With DFT (LDA), we obtain for CdI2-type FeBr2 in P-3m1 (+2% uniaxial strain along [11-20]) an electronic density of states near the Fermi level (within about 0.2 eV) of 1.061 states/eV per atom, a mean Fermi speed of 1.039 10⁵ m/s, a DOS spin polarization near EF of -100 %, a largest single-site spin moment (m_max) of 3.341 Bohr magnetons, an E_strain of 1.985 meV per atom and a longitudinal stress in uniaxial tension (+) or compression (−) of 1.319 GPa. In experiments on unstrained FeBr2 (hexagonal, P-3m1), the ordered moment is 4.4 μB (for Fe, neutron diffraction).
Calculations on VTaSe5 in No. 6 (P = 3 GPa) with PET-OMAD-S+D3(BJ) (machine-learned potential) yield an atomic volume of 21.8 Å³ per atom.
With DFT-PBE, we obtain for AlCo in No. 12 (biaxial ε∥ = +2%, (010) plane) a cell length a of 8.644 Å, a cell parameter along the b axis of 3.804 Å, a length of lattice vector c of 5.054 Å, a density of 5.727 g cm⁻³, an average nearest-neighbor distance of 2.429 Å and a shortest Co–X distance (X in the first shell) of 2.408 Å. As measured, unstrained AlCo (B2, Pm-3m) has a density of 6.14 g/cm³ (from lattice parameters).
With DFT-r2SCAN, we obtain for Pb2BiNbO6 in Amm2 (on the lattice of Ba2BiNbO6) an electron effective mass of 0.57 m_e.